With r2SCAN+D3(BJ), we obtain for monoclinic NiMg2Br6 (space group C2/m) a largest on-site spin moment of 1.552 μ_B.

With DFT-r2SCAN, we obtain for trigonal Ge3Bi11SeTe21 (space group P31m) a largest on-site spin moment of 0.179 μ_B.

With r2SCAN+rVV10, we obtain for hexagonal GaMnLa3S7 (space group P63) (remark: not the ground state) a largest on-site spin moment of 4.398 μ_B.

With DFT-PBEsol, we obtain for monoclinic RuLi2Na2O4 (space group C2/m) (remark: not the ground state) a largest on-site spin moment of 1.180 μ_B.

Calculations on β-FeB4O7 with LDA+U yield a largest on-site spin moment of 3.575 μ_B.

With DFT-r2SCAN, we obtain for a neutral germanium vacancy (site 4 of 14) in rhombohedral SnGe14Si (space group R3m) (48-atom supercell) a largest on-site spin moment of 0.000 μ_B.

Calculations on substitutional tungsten on the silicon site in hexagonal Bi2Si3O9 (space group P63/m) (substitution level 1/6) with DFT-r2SCAN (remark: doubtful: two programs disagree under PBEsol) yield a largest on-site spin moment of 0.928 μ_B.

With DFT-PBEsol, we obtain for monoclinic K2H2MnOF5 (space group P21/m) (remark: not the ground state) a largest on-site spin moment of 3.323 μ_B.

Calculations on a triclinic CuMn2As2O8(001) slab (space group P-1) (film thickness 18.5 Å) with DFT-r2SCAN yield a largest on-site spin moment of 4.310 μ_B.

With DFT-r2SCAN, we obtain for monoclinic Al2CoPt3Pd3 (space group Cm) a largest on-site spin moment of 2.098 μ_B.

With r2SCAN+SOC, we obtain for a monoclinic TaTiO4(001) slab (space group P2/c) (film thickness 5.0 Å) a largest on-site spin moment of 0.506 μ_B and a magnitude of the largest atomic orbital magnetic moment of 0.052 μ_B.

Calculations on a trigonal NiMnSe2(10-10) slab (space group P-3m1) (film thickness 9.4 Å) with DFT-HSE06 (remark: doubtful) yield a largest on-site spin moment of 4.429 μ_B.